LaAuO3 [Ama2] was studied in TASK, where its computed band gap equals 2.35 eV.

Ti2Cu5Ni5 [Pmma] (2 + 2 superlattice) was studied in r2SCAN+rVV10, where its energy of formation equals -0.16 eV/atom.

Within HSE06+D3, ZrTiSe2H2Br2 [R3m] (1 + 1 superlattice) is found to have a computed band gap of 1.98 eV.

gamma-TiAl [P4/mmm] was studied in DFT (r2SCAN), where its volume equals 16.1 Å³/atom.

Ti6TlInN2 [P4/mmm] (2 + 2 superlattice) was studied in PET-OMat-S (machine-learned potential), where its volume equals 14.9 Å³/atom.

NiAu2Zn [P4/mmm] was studied in AM05 (remark: doubtful: it includes the strain energy of another functional's geometry), where its energy of formation equals -0.12 eV/atom.

Within DFT (r2SCAN), Ta4MoWFe2 [P4/mmm] (2 + 2 superlattice) (remark: doubtful) is found to have a volume of 15.7 Å³/atom.

Within DFT (PBEsol), LiSmTeSe [R3m] (1 + 1 superlattice) is found to have a density of 5.870 g/cm³, a mean distance to the nearest neighbour of 2.894 Å, a lattice constant a of 4.237 Å, a lattice constant c of 19.86 Å, a mean distance from Se to its 6 nearest neighbours of 2.874 Å and a mean distance from Te to its 6 nearest neighbours of 3.040 Å.

Within r2SCAN+SOC, Ba2Ca2Mg3Cd [Fmmm] (1 + 1 superlattice) is found to have a computed band gap of 0.00 eV.

Within DFT (r2SCAN), Hf2Zr4Pt3Rh3 [Pmmn] (2 + 2 superlattice) is found to have an energy of formation of -1.07 eV/atom.

CoCu3 [I4/mmm] was studied in v2-sregTM, where its net moment equals 0.39 μB/atom.

Within MS2, PtAuAg2 [R-3m] (1 + 1 superlattice) is found to have a density of states within about 0.4 eV of the Fermi level of 0.327 states/eV per atom.